{"compound": "cubic FrH (francium hydride)", "space_group": "Pm-3m, cubic", "method": "r2SCAN+rVV10", "atomic volume [Å3/atom]": 29}
{"compound": "monoclinic Y2ScIr2", "space_group": "C2/m, monoclinic", "method": "r2SCAN meta-GGA", "real part of the dielectric constant at a wavelength of 633 nm": 2.9, "imaginary permittivity ε″ at 633 nm": 23}
{"compound": "ZrPtCuIn", "space_group": "F-43m", "method": "r2SCAN meta-GGA", "average Bader volume per Zr atom [Å³]": 13.6, "average Bader volume per Pt atom [Å³]": 23.4, "average Bader volume per Cu atom [Å³]": 14.8, "average Bader volume per In atom [Å³]": 17.1}
{"compound": "hexagonal YHPo", "space_group": "P-6m2, hexagonal", "method": "r2SCAN+SOC", "spin-orbit split-off energy [eV]": 2.02, "SOC-induced valence-band spin splitting [meV]": 1, "valence-band spin-splitting coefficient α [eV Å]": 0.06, "CB spin splitting [meV]": 0.00}
{"compound": "orthorhombic ScHfIn2", "space_group": "Cmmm, orthorhombic", "method": "r2SCAN meta-GGA", "N(E_F) [per eV per atom]": 0.51}
{"compound": "monoclinic Cu2Al2Te3S", "space_group": "C2, monoclinic", "method": "r2SCAN+rVV10", "electron effective mass m_n* (density of states) [m0]": 0.25, "electron effective density of states (Nc) at 300 K [cm^-3]": 3.1e+18, "energy offset of the second conduction band from the first [eV]": 0.65, "hole effective mass [m0]": 0.49, "valence-band density-of-states effective mass [m0]": 0.68, "valence-band effective DOS at 300 K [cm^-3]": 1.4e+19}
{"compound": "Mg4Ni3Sn8", "space_group": "P-4m2", "method": "r2SCAN meta-GGA", "N_3d(E_F) of Ni in states/(eV·Ni atom)": 0.54, "N_5s(E_F) of Sn in states/(eV·Sn atom)": 0.075, "N_5p(E_F) of Sn in states/(eV·Sn atom)": 0.51}
{"compound": "orthorhombic Mg6Pd5As", "space_group": "Immm, orthorhombic", "method": "r2SCAN meta-GGA", "interband ε_2 at 0.5 eV": 102, "interband ε_2 at 0.75 eV": 62, "interband ε_2 at 1 eV": 42, "interband ε_2 at 1.25 eV": 29, "interband ε_2 at 1.5 eV": 22, "interband ε_2 at 2 eV": 16}
{"compound": "monoclinic V2O3(SeO3)2", "space_group": "P21/c, monoclinic", "method": "r2SCAN meta-GGA", "second-order elastic constant C11 [GPa]": 109, "second-order elastic constant C12 [GPa]": 52.9, "second-order elastic constant C13 [GPa]": 19.9, "second-order elastic constant C22 [GPa]": 122, "second-order elastic constant C23 [GPa]": 26.0, "second-order elastic constant C33 [GPa]": 43.5}
{"compound": "Ag3PbCl8", "space_group": "Cm", "method": "r2SCAN+rVV10", "net magnetization [T]": 0.082, "spin polarization of the density of states at the Fermi level [%]": -45}
{"compound": "tetragonal Tl2PtBrCl5", "space_group": "I4mm, tetragonal", "method": "r2SCAN+rVV10", "average Bader volume per Tl atom [Å³]": 29.3, "average Bader volume per Pt atom [Å³]": 14.3, "average Bader volume per Br atom [Å³]": 29.3, "average Bader volume per Cl atom [Å³]": 26.4}
{"compound": "rhombohedral La6Al7", "space_group": "R-3m, rhombohedral", "method": "r2SCAN meta-GGA", "atomic volume [Å3/atom]": 25}